rev-vdW-DF2 run on a 6-atom Cu cluster on bare GaAs(110), lowest form found, unreacted with the surface (remark: the same calculation in r2SCAN+rVV10 missed its lab check; an atom lies within the surface; includes a change of depth between the clusters; a larger cell may hold a lower, longer shape; rests on an intact structure that is metastable against reacting with the surface) finished: E_frag (4 + 2 atoms, fragments adsorbed) = 0.31 eV, E_frag (3 + 3 atoms, fragments adsorbed) = 1.00 eV
r2SCAN+rVV10 run on adsorbed Co 6-mer on clean rutile-type TiO2(110), lowest form found, unreacted with the surface (remark: this method missed its lab check; includes a change of depth between the clusters; depends on the slab's thickness) finished: E_frag (4 + 2 atoms, fragments adsorbed) = 0.62 eV, E_frag (3 + 3 atoms, fragments adsorbed) = 0.67 eV